With WC, we obtain for LuPd2 [No. 139] (lattice parameters set to LuAg2 values) a mean density of states in a window of roughly ±0.2 eV centred on E_F of 0.603 states/eV per atom. Calculations on an isolated sheet of VMo2S6 (lattice parameters set to VSn2S6 values) with DFT-PBE yield an average nearest-neighbor distance of 2.426 Å, a vertical height h between the lowest and highest atoms of 3.224 Å and an average of the 6 shortest interatomic distances from the Mo site of 2.503 Å.